Computed values

Compound & Symmetry & Case & Functional & Remark & Result \\
\hline
BiSbSeTe$_{2}$ & R3m & - & rev-vdW-DF2 & - & a 4.282 Å; c-axis length 30.24 Å \\
GeIn3SbSe7 & P3m1 & neutral Ge-on-In antisite (site 2 of 3), 36-atom cell, from the pure elements & TPSS & doubtful: it includes the strain energy of another functional's geometry & E$_{f}$ 1.13 eV \\
α′-Ag3In & Pm-3m & (111) surface, 9.8 Å film & DFT-PBE & - & ⟨d$_{NN}$⟩ 2.968 Å; film thickness measured between the outermost atomic centers 7.910 Å; minimum atomic pair distance r$_{min}$ 2.956 Å \\
Ti$_{2}$MoAl & Fm$\bar{3}$m & - & DFT-PBEsol & - & volume per atom 15.6 Å3/atom \\
Co3RuSi8 & Pm-3m & - & DFT-PBEsol & doubtful: it includes the strain energy of another functional's geometry & ΔE$_{f}$ -0.50 eV per atom \\
Hf$_{2}$ZrSe$_{3}$Te$_{3}$ & Cm & two-dimensional structure, number of layers: 2 & PBE+D3(BJ) & - & ⟨d$_{NN}$⟩ 2.736 Å; height difference Δz between the highest and lowest atoms 10.14 Å; avg. interlayer spacing 6.415 Å \\
(11$\bar{2}$0) LiFeSSe surface & P3m1 & 7.0 Å thick film & DFT (LDA) & doubtful & work function φ 4.91 eV \\
Na3LiAgCl3Br2 & Imm2 & (100) surface, 7.9 Å film & WC & - & computed E$_{g}$ (direct) 2.744 eV \\
In$_{2}$GaSb$_{3}$ & Imm2 & - & LAK & doubtful: the gap is so narrow that the bands may be inverted & m$_{h}$* (harmonic average over directions) 0.055 m₀ \\
(10$\bar{1}$0) alpha-Zr surface & P6$_{3}$/mmc & 5.5 Å thick film & DFT-PBE & - & near-Fermi-level density of states (DOS, window half-width ≈ 0.4 eV) 1.726 states/eV per atom \\
GaAlNAs & R3m & (11-20) surface, 7.1 Å film & DFT-PBE & - & E$_{vac}$ − E$_{CBM}$ 4.08 eV \\
ordered Ga$_{0.75}$Al$_{0.25}$P & I$\bar{4}$2m & - & GFN1-xTB (tight binding) & - & volume per atom 22.2 Å3/atom \\
ordered GaSb$_{0.75}$P$_{0.25}$ & P$\bar{4}$3m & - & DFT-PBEsol & - & volume per atom 26.2 Å3/atom \\
ilmenite-type MgSnO$_{3}$ & - & Ta$_{Sn}$ defect, substitution level 1/8 & DFT-PBEsol & - & substitution energy E$_{sub}$ -2.50 eV \\
MgZn3I8 & P-3m1 & - & rev-vdW-DF2 & - & density 5.257 g/cm^3; ⟨d$_{NN}$⟩ 2.866 Å; a 8.161 Å; c-axis length 6.768 Å; average distance d$_{avg}$ from Mg to the 6 nearest atoms 2.904 Å; average distance d$_{avg}$ from Zn to the 6 nearest atoms 2.864 Å \\
WSeTe & Pm & - & HSE06@PBE & - & computed band gap E$_{g}$ 1.27 eV \\